Simulation summary

Within HSE06, the (010) surface of Ga5P4Sb (space group Cm) (3.9 Å film) is found to have a CBM depth below vacuum of 3.43 eV.
Within PBEsol, K3Rb5Pd4S4Se4 (space group P1) is found to have a mixing energy relative to Rb2PdSSe and K2PdSSe in the Cm structure of 2.557 meV atom⁻¹.
a Ho2PdZn(110) slab (space group P4/mmm) (5.0 Å slab) was studied in PBEsol, where its magnetization M equals 1.77 Bohr magnetons per atom.
Fe replacing Zn (FeZn) (site 4 of 4) in HgSe3Zn2 (space group P3m1) (1 in every 12 substituted) was studied in LDA (remark: doubtful: the moment doesn't fit the electron count, so bands are partly filled on this k-mesh), where its total spin magnetic moment of the cell equals 4.222 Bohr magnetons and its largest atomic spin magnetic moment equals 3.413 Bohr magnetons.
Cu replacing Rh (Cu_{Rh}) in GaRhTiV (space group F-43m) (1 in every 8 substituted) was studied in HISS, where its calculated largest gap near EF equals 1.129 eV, its calculated energy gap between occupied and unoccupied states equals 1.129 eV, its total spin magnetic moment of the cell equals 26 Bohr magnetons and its largest atomic spin magnetic moment equals 2.634 Bohr magnetons.
CePRh (space group I41md) was studied in HSE06, where its near-Fermi-level density of states (DOS, window half-width ≈ 0.4 eV) equals 0.571 states/eV per atom.
Within HSE06, the (100) surface of marcasite-type NiSe2 (space group Pnnm) (4.8 Å film) is found to have a calculated energy gap of 0.00 eV.
A neutral C interstitial in Sc3Ga (space group Pm-3m) (32-atom cell, Sc-rich) was studied in SevenNet-0 (machine-learned potential), where its formation energy E_f equals -2.17 eV.
c-N4Zr3 was studied in B3PW91, where its calculated largest gap near EF equals 1.971 eV and its calculated energy gap between occupied and unoccupied states equals 1.971 eV. As measured, N4Zr3 (I-43d) has a band gap of 1.6 eV (cubic Th3P4 type, direct; spectroscopy combined with theory, soft X-ray spectroscopy).
A (010) film of CoFe3Mn (about 8 Å thick, orientation given in the ordered crystal's axes, with platinum in place of the outermost manganese) was studied in HISS, where its near-Fermi-level density of states (DOS, window half-width ≈ 0.2 eV) equals 0.284 states/eV per atom, its spin polarisation of the electronic states near the Fermi level equals -25.36 % and its largest atomic spin magnetic moment equals 3.764 Bohr magnetons.
Within HSE03, Cl6PdTl2 (space group Fm-3m) is found to have a calculated energy gap of 2.08 eV.
Ba2Ga4PSe7 (space group P2) (long dopant–dopant distance) was studied in r2SCAN, where its total spin magnetic moment of the cell equals 2 Bohr magnetons, its largest atomic spin magnetic moment equals 0.449 Bohr magnetons and its pair binding energy (negative = bound) equals -0.003 eV.
Within HSE06, the neutral Hf vacancy (VHf) (13-fold site) in Hf4O (space group R-3) (calculated in a cell of 30 atoms) is found to have a calculated energy gap between occupied and unoccupied states of 0.000 eV.
an Ag2InZn(100) slab (space group I4/mmm) (6.2 Å slab) was studied in PBEsol, where its E_vac − EF equals 4.36 eV.
Al2SeSi (space group I-42d) was studied in BLYP, where its calculated energy gap equals 1.41 eV.
Within PET-MAD-S 1.6 (machine-learned potential), neutral Ga on the P site (GaP) (site 2 of 4) in AlGa3N2P2 (space group P1) (32-atom cell, chemical potentials of the pure elements) is found to have a formation energy E_f of 3.30 eV.